Computed values

With DFT-r2SCAN, we obtain for cubic Ca1 In2 (Fd-3m) (remark: without LO-TO splitting) a top optical phonon of 190 cm-1.

Calculations on monoclinic Ge1 Si6 Sn1 (Cm) (ε_biax = +1.6% in the (010) plane, all other strains zero) with PBE0@PBE yield a calculated band gap of 1.43 eV.

With PET-OMat-S+D3(BJ) (machine-learned potential), we obtain for a 2D sheet of Al2 Se1 Te1 (in-plane strain: -1%, biaxial) an energy relative to the unstrained cell of 1.730 meV/atom and a mean in-plane stress, positive in tension of -0.854 N/m.

With DFT-r2SCAN, we obtain for tetragonal Cd1 Mg4 O5 (I-4m2) a mean electron mass of 0.41 m_e.

Calculations on monoclinic Co1 Cs1 O8 Te2 (C2/m) with DFT-r2SCAN yield a largest spin moment on one atom of 3.060 μB.

Calculations on rhombohedral Ag1 Au3 O2 (R-3m) with GW (G0W0 from PBE) yield a calculated smallest direct gap of 1.863 eV.

With optB86b-vdW, we obtain for tetragonal O5 Sb1 Ta1 (I4mm) (under 10 GPa) (remark: doubtful) a hole mass (harmonic mean over directions) of 1.476 m_e.

When unstrained WSe2 (2H, P63/mmc) is measured, the band gap is 1.2 eV (bulk, indirect). Calculations on 2H-WSe2 (-1.2% (0001) biaxial strain) with PBE0@PBE yield a calculated band gap of 1.94 eV.

Calculations on cubic Al1 La1 O6 Pb1 Ti1 (F-43m) with DFT-PBEsol yield a shear modulus (Hill average) of 110.6 GPa, a Young's modulus (Hill average) of 279.4 GPa, an elastic constant C11 of 320.0 GPa, an elastic constant C12 of 135.6 GPa and an elastic constant C44 of 124.9 GPa.

Calculations on trigonal N12 Ta5 V5 (P321) with r²SCAN+rVV10 yield a density of states within about 0.4 eV of the Fermi level of 0.276 states/eV per atom, a spin polarisation near the Fermi level of 72.09 % and a largest spin moment on one atom of 1.050 μB.

With PET-OMAD-S (machine-learned potential), we obtain for GeTiCSn (Pmm2) (-0.5% biaxial strain in the (001) plane) a volume of 19.0 Å³/atom.

With GLLB-SC, we obtain for double perovskite Sr2ZnWO6 (P2_1/c) (remark: doubtful) a hole mass (harmonic mean over directions) of 0.914 m_e.

Calculations on Heusler LiAg2Sn with DFT-PBEsol yield a density of states within about 0.2 eV of the Fermi level of 0.228 states/eV per atom, a mean Fermi velocity of 12.16 10⁵ m/s, a shear modulus (Hill average) of 21.17 GPa, a Young's modulus (Hill average) of 58.04 GPa, an elastic constant C11 of 82.34 GPa and an elastic constant C12 of 71.28 GPa.

Calculations on rhombohedral Bi2 Ni1 O6 Si1 (R3) with DFT-PBEsol (remark: doubtful) yield a density of 8.962 g/cm³.

Calculations on a 2D sheet of As (uniaxial strain of +2% in the sheet plane, transverse to the shortest primitive vector) with DFT-PBEsol yield a calculated smallest direct gap of 0.353 eV.

Calculations on trigonal C4 Si3 Ta1 (P3m1) (ε = +1.6% along [0001], all other strain components zero) with DFT-r2SCAN yield a density of states within about 0.2 eV of the Fermi level of 0.304 states/eV per atom.